Calculations on Zr4N5H (Cm) with DFT-PBEsol yield a formation enthalpy of -1.57 eV atom⁻¹.